compound  space group  case  method  remark  result  experimental value
S1 Te7 Zn8  No. 156  -  GGA-PBEsol  -  cell volume per atom 26.7 Å³ per atom  -
Ag1 Au3 Zn4  No. 166  -  r²SCAN  without LO-TO splitting  highest-frequency Γ mode without LO–TO splitting 159 cm⁻¹  -
InSb-I  -  -1% uniaxial strain along [110]  r²SCAN  -  computed energy gap 0.00 eV  unstrained InSb (sphalerite, F-43m): band gap = 0.17 eV (300 K, direct)
Rb3KI4  Cmmm  -  SOGGA11-X  -  computed energy gap 6.19 eV  -